When alpha-BiTaO4 is calculated with DFT (LDA), the theoretical energy band gap is 2.96 eV. Experiment gives BiTaO4 (phase not stated) a band gap of 2.6 eV.